HSE06 on r2SCAN+rVV10 geometries run on vacuum-separated ZrO2 (100) slab containing 8 cation planes and constructed from the tetragonal structure (space group P42/nmc), indexed on a 3.6 × 3.6 × 5.2 Å cell, at -1.5% biaxial strain, bare (remark: not checked against measurements) finished: energy of the equally strained parent crystal relative to the unstrained bulk monoclinic (P21/c) phase = 106.4 meV per cation
LDA on r2SCAN+rVV10 geometries run on a free-standing (100) film of 8 cation layers cut from tetragonal (P42/nmc) HfO2, indexed on a 3.6 × 3.6 × 5.2 Å cell, at +1.5% biaxial strain, bare (remark: not checked against measurements) finished: energy of the equally strained parent crystal relative to the unstrained bulk monoclinic (P21/c) phase = 147.9 meV per cation
r2SCAN+rVV10 run on vacuum-separated Hf0.5Zr0.5O2 (100) slab containing 6 cation planes and constructed from the non-centrosymmetric orthorhombic structure (space group Pca2_1), polar axis c, Hf and Zr in alternate planes, at +3% biaxial strain, bare (remark: not checked against measurements) finished: energy of the equally strained parent crystal relative to the unstrained bulk monoclinic (P21/c) phase = 122.6 meV per cation